We ran PBEsol on the (110) surface of antiperovskite La3InN in Pm-3m and found that its WF is 2.2 eV.
When tetragonal TlW₄V₂Ti in I4/mmm, tetragonal is calculated with r²SCAN, the average surface energy of the equilibrium crystal shape is 1.11 J/m², the relative area of the most exposed facet family in the Wulff construction is 71 %, the flatness of the Wulff construction is 4.73, the elongation of the equilibrium morphology is 1, the equilibrium morphology sphericity is 0.63 and the E_form (5 nm NP) is 0.196 eV/atom.
When trigonal V₂Al₄O₉ in P3̄c1, trigonal is calculated with r2SCAN+U, the atomic volume is 9 A^3/atom.
We ran r²SCAN on monoclinic trimagnesium dinitride in C2/m, monoclinic and found that its magnetic moment per atom is 0.0 μ_B/atom.